LAK on r2SCAN geometries predicts that a Ga atom (bonded to 4 O; 2.99 Å from the defect) at an O vacancy (charge +2; the missing O was bonded to 2 In and 1 Ga; nearest metals In at 2.5 Å, Ga at 3.0 Å, In at 3.0 Å, Zn at 3.1 Å and In at 3.3 Å) in InGaZnO4 (amorphous, low density, 5.53 g/cm³) (remark: such values missed their lab check; a learned potential made the glass) has a C_Q (e²qQ/h) of ⁷¹Ga of -27.4 MHz.